Computed values

When the (1 0 0) CsSrBr3 surface in Pnma (8.4 Å thick) is calculated with revPBE+D3(BJ), the ionization potential is 6.46 eV.

When the (1 0 0) ordered Hf0.5Ti0.5O2 surface in Pmma (7.8 Å thick) is calculated with PBE, the ionization potential is 6.73 eV.

When an atomically thin sheet of ordered In0.5Ga0.5S0.25Se0.75 in Cm (1-layer) is calculated with PBE+D3 (remark: doubtful), the ionization potential is 6.15 eV.

We ran PBE on the (11-20) BaCO3 surface in R3m (5.4 Å thick) and found that its ionization potential is 5.25 eV.

When an atomically thin sheet of 4H-SnS2 in P6_3mc (1-layer) is calculated with r2SCAN, the ionization potential is 7.08 eV. When SnS2 (P-3m1) is measured, the ionisation energy is 6.44 eV (single crystal, 300 K, slight surface contamination, possible band bending, XPS).

We ran r2SCAN+rVV10 on an atomically thin sheet of 2H-WSSe (1-layer) (remark: doubtful) and found that its ionization potential is 5.27 eV.

We ran LDA on the (11-20) surface of alpha-GeTe in R3m (16.9 Å film) and found that its ionization potential is 5.02 eV.

When the (11-20) surface of InAlPSb in R3m (6.5 Å film) is calculated with PW91, the ionization potential is 5.02 eV.